{"compound": "a-InZnO (In:Zn = 1:2)", "system": "O atom (bonded to 2 In and 2 Zn; 3.59 Å from the defect) at interstitial H (charge -1; as H on metal; nearest metals Zn at 1.7 Å, Zn at 1.7 Å, Zn at 2.6 Å, Zn at 2.7 Å and Zn at 2.9 Å)", "method": "HSE06 on r2SCAN geometries", "remark": "such values missed their lab check; a learned potential made the glass; usually not the lowest form at this charge; includes a lasting rearrangement of the glass; the sign means little, as η is near 1", "C_Q (e²qQ/h) of ¹⁷O [MHz]": 1.95}
{"compound": "InAlP2 (P-4m2) with 1.56% of the P sites occupied by S (3.4×10²⁰ cm⁻³)", "system": "ordered alloy, neutral dopants in a periodic supercell, undoped r2SCAN lattice parameters, without SOC", "method": "TASK on r2SCAN geometries", "remark": "not checked against measurements", "number of free electrons per dopant atom": 1}
{"compound": "GaP", "space_group": "F-43m", "system": "Ni on Ga's site at the P core of the perfect 60° dislocation, Burgers vector 1/2⟨110⟩, line along ⟨110⟩, glide plane (111), core structure: glide set, with a 5/7 ring and a single period, one defect per 15.4 Å of line", "method": "r²SCAN", "remark": "this method missed its lab check in Si; includes the potential of a charged line, which depends on the cell", "defect–dislocation binding energy at EF = EV + 0.38 eV, positive for attraction [eV]": 1.56, "defect–dislocation binding energy at EF = EV + 1.11 eV, positive for attraction [eV]": 0.67}
{"compound": "C-type yttrium(III) oxide", "system": "nearest-neighbor Hf_Y–Si_Y pair, charge 0, C1 symmetry, local vibrational mode: the 2nd highest of 3, mainly a stretch of O-Si", "method": "PBEsol at r2SCAN's lattice", "remark": "its lab check passed, but had no case like this", "wave number within the harmonic approximation [cm^-1]": 719}
{"compound": "interstitial O near the a-HfO2/a-InGaZn4O7 interface", "system": "0.3 Å into amorphous HfO2 from interface 2, bonded to 1 O at charge +2 and to 1 Hf + 1 In + 1 Zn at charge -2", "method": "HSE", "remark": "one site in one model; a metastable level; includes a wider rearrangement of the stack; not converged with the cell's size; this method missed its lab check", "Fermi level above the amorphous InGaZn4O7 VBM at which charge states -1 and -2 have equal formation energy [eV]": 1.77, "separation between the amorphous InGaZn4O7 conduction-band edge and the -1/-2 trap level, EC − Et [eV]": 0.70, "Fermi level above the amorphous HfO2 VBM at which charge states -1 and -2 have equal formation energy [eV]": 1.78, "separation between the amorphous HfO2 conduction-band edge and the -1/-2 trap level, EC − Et [eV]": 3.77}
{"compound": "reaction Ti(N(CH3)2)2Cl2* → Ti(N(CH3)2)2Cl* + Cl* on Al-terminated Al3Ti(110) precovered with 8.6 C per nm²", "system": "supercell area of 1.4 nm²", "method": "harmonic transition-state theory on r2SCAN+rVV10//rev-vdW-DF2", "remark": "the same calculation in rev-vdW-DF2 missed its lab check on clean surfaces' barriers; the surface itself rearranges; the layer rearranges into a higher form than its reference, and a lower one may exist; an adsorbed state may be short-lived; the layer rearranges into a lower form than its reference; the layer has a lower arrangement that the search missed; the barrier may be too high, as the path starts above the reactants' lowest state; counts from the reactant's rearranged layer; may include a further rebuilding of the surface; the barrier may be too low, as DFT didn't follow the whole path", "log10 kb (s⁻¹ per site, unit coverages) at 300 °C": -0.1}
{"compound": "zinc blende Al0.75Sc0.25N with Zn on 4.17% of the cation sites and Zr on 4.17% of the cation sites", "system": "stress-free, one quasi-random Al32Sc12Zr2Zn2N48 cell", "method": "r2SCAN+rVV10", "remark": "not checked against measurements", "lattice parameter a [Å]": 4.524}
{"compound": "SiH on the mixed cobalt/silicon-terminated CoSi2 (110) surface", "method": "rev-vdW-DF2", "remark": "this method missed its lab check", "E_f (vs. SiH4(g), H2(g)) [eV]": -0.84}
{"compound": "NaCl (common salt)", "space_group": "No. 225", "system": "sheared along [1-10] on (110), cell otherwise free to relax", "method": "r²SCAN", "lowest phonon frequency at 14% shear strain (small-supercell wavevectors, translational modes excluded, negative if imaginary) [THz]": 0.46}
{"compound": "fluorinated rutile SnO2(110) (9.3 F/nm²)", "system": "ligand transfer F* + Hacac → acac* + HF, which hands acac to a top Sn atom (originally bonded to 5 O and 1 F), 1.29 nm² supercell", "method": "rev-vdW-DF2//r2SCAN+rVV10", "remark": "not checked against measurements; its electronic state is in doubt; sensitive to the slab's thickness", "adsorption energy of the unreacted molecule (negative = exothermic) [eV]": -0.95}
{"compound": "a shorted capacitor of polar (Pca21) Hf0.5Zr0.5O2 (001) between Ti-ended TiN(111) electrodes", "system": "8 cation planes thick, ordered alloy, rock-salt TiN strained to fit the film, abrupt single-domain model, polarization counted from cubic fluorite, with 1/2 H added for each outermost cation at its top interface, polarized toward the top interface", "method": "r2SCAN+rVV10", "remark": "not checked against measurements", "polarization along the film normal for the mid-film structure at zero electric field, with respect to cubic fluorite [μC/cm²]": 58.8, "electric displacement D at the film center [μC/cm²]": 60.0, "out-of-plane strain ε33 at the film's midplane (reference: bulk at the same in-plane lattice) [%]": -0.2, "bulk value of the average out-of-plane cation–anion polar shift [Å]": 0.29}
{"compound": "cubic gallium monoarsenide", "system": "nearest-neighbor Si_Ga–V_Ga pair, charge 0, spin 1, about C1 symmetry, nucleus: As with 3 Ga at 2.44 to 2.46 Å, 3.91 Å from the atom with the most spin", "method": "r2SCAN on HSE06 geometries", "remark": "the ground state is unsure", "⁷⁵As NQCC [MHz]": 61.2, "spin-up minus spin-down electron count in the atom's Voronoi cell [electrons]": 0.437}